Calculated properties

crystal  system  method  remark  d_min(Al–Al) [angstrom]  d_max(Al–Al) [angstrom]  aluminum–nitrogen bond distance to the adsorbate [angstrom]
bare Al(111) surface  surface Al atom (bonded to 6 Al, and to N of the adsorbate; 0.5 Å above the adsorbate-free surface's top heavy atom) beside the adsorbed product of the step Hf(NMe2)4 → Hf(NMe2)3* + NMe2*, at a coverage of 0.91/nm²  r2SCAN+rVV10  the product may have lower forms  2.84  2.91  2.04